Simulation summary

- Ga vacancy near the interface of coherently strained Al0.5Ga0.5N on GaN(0001), d = 4.2 Å from interface 2 into GaN, (000-1) N-face of GaN abutting Al0.5Ga0.5N, NN: 4 N: r2SCAN (remark: one site in one model; a metastable level in HSE06; the defect moves or rebonds away from this site; the same calculation in HSE06 missed its lab check) thermodynamic charge transition level ε(+3/+2) referenced to the GaN valence band maximum 0.33 eV
- Hf0.25Zr0.75O2 (polar orthorhombic Pca2₁) doped with Sr on 3.12% of the cation sublattice and charge-balanced by vacancies on 1.56% of O sites, stress-free, single Zr24Hf7SrO63 special quasirandom structure, collective polarization reversal through the nonpolar tetragonal intermediate: r2SCAN (remark: not checked against measurements) ferroelectric switching barrier 44.0 meV per formula unit, reaction energy of polarization switching, E_final − E_initial, without dopant rearrangement 26.4 meV per formula unit, spontaneous polarization P_s (half the switched charge along c) 46.5 μC/cm2
- CH3CH2CH3 adsorbed on Ir(100): rev-vdW-DF2 (remark: this method missed its lab check on binding energies) harmonic Gibbs free energy of adsorption at 10 Pa and 200 °C 0.61 eV, harmonic Gibbs free energy of adsorption at 10 Pa and 300 °C 0.83 eV, harmonic Gibbs free energy of adsorption at 10 Pa and 400 °C 1.05 eV
- amorphous mixed oxide of indium, gallium and zinc in the atomic proportions 2:3:1, O atom (bonded to 1 Ga and 3 Zn; 3.33 Å from the defect) at an O vacancy with one H 2.5 Å away (charge -1; as H on metal; the missing O was bonded to 2 Ga and 1 Zn; the metals nearest to the vacant site are Ga at 1.4 Å, Zn at 1.6 Å, Ga at 2.9 Å, Ga at 3.4 Å and Zn at 3.4 Å): LAK on r2SCAN geometries (remark: such values missed their lab check; a learned potential made the glass; metals trap two of the electrons, and in HSE06 such forms are almost never as stable as charge +1) electric quadrupole coupling constant C_Q of the O-17 nucleus 2.06 MHz
- homogeneous gas reaction in which IrH(PF3)3 oxidatively adds NH3 to afford IrH2(NH2)(PF3)3: transition-state theory with Eckart tunneling on PBE0-D3(BJ)//ωB97X-D3(BJ) (remark: the same calculation in ωB97M-V missed its lab check on rates; in ωB97M-V at 300 °C it's limited by the product's own Gibbs energy, so only an upper bound; a species has a lower, rearranged form; needs a change of spin, so may be far slower; may be far slower at low pressure; strong spin-orbit coupling is left out; the path may end in a higher isomer of the product; a species is a high-lying triplet, not what would really form) common logarithm of the limiting high-pressure second-order rate constant in cm³/(molecule·s) at 100 °C via the singlet pathway -44.5, common logarithm of the limiting high-pressure second-order rate constant in cm³/(molecule·s) at 200 °C via the singlet pathway -37.8, common logarithm of the limiting high-pressure second-order rate constant in cm³/(molecule·s) at 300 °C via the singlet pathway -33.4, common logarithm of the limiting high-pressure second-order rate constant in cm³/(molecule·s) at 400 °C via the singlet pathway -30.2
- hydroxylated monoclinic HfO2(-111), with 2.3 terminal OH and 2.3 bridging OH per nm², after adding 6.1 HF per nm², one impact of a neutral 25 eV Ar atom, incidence along the normal, impact parameter b = 1.56 Å to H at height 0.9 Å above the top and b = 1.62 Å to H at height 0.8 Å above the top, aimed 0.1 Å from the highest Hf atom, slab at 0 K, at maximum projectile force: r2SCAN molecular dynamics (remark: the total energy wasn't well conserved; one trajectory, not a mean) E_kin of the projectile 11.82 eV
- the gas-phase abstraction Cu(dmap)2 + H → Cu(CH3N(CH3)CH2CH(CH2)O)(dmap) + H2, dmap: 1-dimethylamino-2-propoxide: r2SCAN-D4//ωB97X-D3(BJ) (remark: the same calculation in ωB97M-V missed its lab check on transition metals' reaction enthalpies; a species has a lower, rearranged form) heat of reaction ΔH at 298 K -55.2 kJ mol⁻¹
- α-cristobalite SiO2(101) with a single-silanol density of 4.9 × 10^14 cm⁻², etch step (*NH)3SiF + HF(g) + NH3(g) → (*NH)2SiF2 + *NH2 + NH3(g) (HF breaking the Si-N back bond, with NH3 as the proton's relay; NH in place of three of the site's O neighbours), 1.63 nm² slab cell: ωB97M-V//r2SCAN+rVV10 (remark: not checked against measurements) net reaction energy including product desorption, relative to the separated reactants -0.52 eV, overall reaction energy at the most favorable site found, separated reactants to separated products -0.67 eV, energy of reaction from the isolated reactants to the adsorbed products, without desorption -1.06 eV, desorption energy (E_des) of the gas-phase product 0.54 eV
- bilayer of GaSe-type GaInS2 (S-In-Ga-S from the bottom) on ZrS2 in AbC CbbC stacking, bottom-up stacking notation, uppercase anions, strained into a commensurate 1×1 cell: HSE06-D3(BJ) on r2SCAN+rVV10 geometries (remark: not checked against measurements) electrostatic potential jump from the vacuum below to the vacuum above 495.1 mV
- free-standing (011) slab of polar orthorhombic (Pca21) ZrO2 with 6 cation layers, polar axis [001], coverage of 3 H2O per 38 Å² on each face, with 1 H⁺ per 38 Å² shifted from the positive face to the negative face: one-shot HSE06 on r2SCAN+rVV10 orbitals and geometries (remark: not checked against measurements) surface energy (mean of both faces, relative to the crystal and free H2O at 0 K) -0.07 J/m², energy with respect to the bulk monoclinic (P21/c) phase and isolated H2O at 0 K 35.2 meV per cation
- polar orthorhombic (Pca21) HfO2 with Ca on 3.12% of the cation sites and Nb on 6.25% of the cation sites, stress-free, one quasi-random Hf29Nb2CaO64 cell, uniform polarization reversal with oxygen crossing the cation planes, through Pbcm: HSE06 on r2SCAN+rVV10 geometries calculated bandgap (at the transition state) 4.74 eV
- Ta in place of one Al atom 2.9 Å below the Al-terminated NiAl(100) surface: BEEF-vdW on rescaled rev-vdW-DF2 geometries (remark: the same calculation in rev-vdW-DF2 missed its lab check on pure metals) segregation energy ΔE_seg referenced to a like site 5.7 Å beneath the surface (negative values favour this site) -0.19 eV
- molybdenum phosphide (MoP) [P-6m2], Zn-on-Mo substitution (ZnMo): r2SCAN net Bader charge of zinc 0.72 e, Zn magnetic moment 0 μB, defect relaxation volume 3.4 Å3, minimum Zn-P distance 2.52 Å, minimum Zn-Mo distance 3.17 Å
- bare (0001) β-Si3N4, C atom (in C2H5; bonded to 2 H and C, and to Si of the surface; one of 2 alike) of reacted GaEt3 (split into C2H5Ga (on N) and 2 × C2H5 (on Si)), adsorption density 0.67 nm⁻²: r2SCAN+rVV10 (remark: the surface is metastable, as it has a lower form; other products may be lower) d(C–H) 1.09 Å, bond distance R(C–C) 1.53 Å, r(C_ads–Si_surf) 1.88 Å, vertical offset Δz from the highest non-H atom of the pre-adsorption surface 1.5 Å
- cadmium telluride (CdTe), complex formed by a Cl-on-Te substitution and an In-on-Cd substitution (ClTe–InCd), charge 0, atom: Cl with 3 Cd at 2.75 to 2.76 Å and 1 In at 3.31 Å, part of the defect: r2SCAN ground-state Bader charge of Cl -0.70 e
- MgZnO2 [Pmc21], Ce on Mg's site, an ordered alloy, with the pure elements as reservoirs: rev-vdW-DF2 with HSE06 band edges (remark: an unsure finite-size correction; not checked against measurements) formation energy ΔE_f with the Fermi level at the center of the bandgap -1.47 eV, ground-state defect charge for E_F − E_V = E_g/2 2 e
- a-ZrF4, reaction Zr* + 4 F* + 2 SiI4(g) → Zr vacancy + ZrF2I2(g) + 2 SiFI3(g) at a top Zr atom (originally bonded to 6 F), 1.39 nm² slab cell: r2SCAN+rVV10 (remark: this method missed its lab check on which materials etch; one site of one small amorphous model) overall ΔE per removed atom 2.43 eV
- MoCl4 adsorbed on Mo/Si-terminated tetragonal MoSi2(110): detailed balance with unit sticking on optB88-vdW//rev-vdW-DF2 (remark: the same calculation in rev-vdW-DF2 missed its lab check on binding energies) lg(k_des/s⁻¹) at T = 200 °C -33.7, lg(k_des/s⁻¹) at T = 300 °C -24.6, lg(k_des/s⁻¹) at T = 400 °C -18.3
- wurtzite InN [P63mc], Si on In's site, charge +1: PBEsol (remark: the host's gap nearly or wholly closes in this functional) Si self-force constant (same in all directions) 23.2 eV/Å²
- aluminum nitride (AlN), complex formed by a Be-on-Al substitution and a Ge-on-Al substitution (BeAl–GeAl), charge +1, spin 1/2, about C1 symmetry, nucleus: N with 4 Al at 1.89 to 1.90 Å, 2.88 Å from the atom with the most spin: HSE06 isotropic part of the nitrogen-14 hyperfine tensor 3.62 MHz, nitrogen-14 anisotropic hyperfine parameter (A∥ − a)/2 2.51 MHz, C_Q(¹⁴N) 0.20 MHz, electric field gradient asymmetry parameter 0.34, N↑ − N↓ in the atom's Voronoi cell 0.043 electrons, s-projected spin magnetization within the atom's PAW sphere 0.002 electrons
- amorphous mixed oxide of indium, gallium and zinc in the atomic proportions 10:1:1, Zn atom (bonded to 4 O; 3.68 Å from the defect) at an O vacancy holding one H (charge +1; as H on metal; the missing O was bonded to 4 In; nearest metals In at 2.1 Å, In at 2.1 Å, In at 2.5 Å, In at 2.9 Å and Zn at 3.7 Å): r2SCAN (remark: not checked against measurements; a learned potential made the glass; without the cell's charged background, about 0.2 eV higher per unit of positive charge; with the core hole its sign may differ) initial-state Zn 1s core-level shift (CLS) from the mean Zn binding energy in the defect-free film 0.04 eV, ΔE_B(Zn 1s, initial state) with respect to the same site in the defect-free cell 0.04 eV
- polar orthorhombic (Pca21) HfO2 with Sc on 3.12% of the cation sites and V on 3.12% of the cation sites, stress-free, one quasi-random Hf30ScVO64 cell, uniform polarization reversal through the tetragonal structure: r2SCAN (remark: not checked against measurements) ferroelectric switching barrier 61.0 meV per formula unit, reaction energy of polarization switching, E_final − E_initial, without dopant rearrangement -1.2 meV per formula unit, spontaneous polarization P_s (half the switched charge along c) 47.7 μC/cm2
- gas-phase oxidative addition Pt(CH3)2(cod) + HBr → PtH(CH3)2(cod)Br, cod: 1,5-cyclooctadiene: r2SCAN-D4//ωB97X-D3(BJ) (remark: the same calculation in ωB97M-V missed its lab check on activation energies) H(TS) − H(separated reactants) at 298 K on the singlet (S = 0) surface 52.8 kJ mol⁻¹
- amorphous mixed oxide of indium, gallium and zinc in the atomic proportions 3:1:1, hydroxyl's H at interstitial H (charge -1; with two electrons trapped on metals): HSE06 on r2SCAN geometries (remark: such values missed their lab check, which had only other elements; a learned potential made the glass; most sites may ionize in a larger cell; some sites aren't minima in HSE06; most sites include a lasting rearrangement of the glass; most sites are probably less stable than at charge +1) site-averaged ²H NMR quadrupolar coupling magnitude C_Q (33 sites) 0.241 MHz, ²H nuclear quadrupole coupling constant C_Q (absolute value, minimum over 33 sites) 0.133 MHz, max. absolute ²H QCC (C_Q, 33 sites) 0.302 MHz, 1σ variation over 33 sites in the unsigned ²H NMR quadrupolar coupling C_Q 0.043 MHz, ⟨abs(C_Q)⟩ of ²H over 9 sites whose O is bonded to 2 In 0.260 MHz, ²H nuclear quadrupole coupling constant C_Q for H on O coordinated to 2 In and 1 Zn (mean absolute value, 10 sites) 0.243 MHz